DFT results

Formula; Space group; Functional; Result
monoclinic F6SnTi; C2/c, No. 15; r2SCAN meta-GGA; "stiffness matrix element C44 20.9 GPa; stiffness matrix element C55 31.6 GPa; stiffness matrix element C66 16.1 GPa; stiffness matrix element C15 -5.3 GPa; stiffness matrix element C25 14.7 GPa; stiffness matrix element C35 10.7 GPa"
orthorhombic Cr2IrMnO8; Cmmm, No. 65; r2SCAN+U; "stiffness matrix element C44 143 GPa; stiffness matrix element C55 110 GPa; stiffness matrix element C66 34.2 GPa"
monoclinic Ca2CuO8P2; C2/m, No. 12; r2SCAN meta-GGA; "stiffness matrix element C44 -3.6 GPa; stiffness matrix element C55 33.5 GPa; stiffness matrix element C66 22.2 GPa; stiffness matrix element C15 -5.0 GPa; stiffness matrix element C25 7.3 GPa; stiffness matrix element C35 -5.4 GPa"
orthorhombic Ga4PdY; Cmcm, No. 63; r2SCAN meta-GGA; "stiffness matrix element C44 39.9 GPa; stiffness matrix element C55 55.5 GPa; stiffness matrix element C66 35.8 GPa"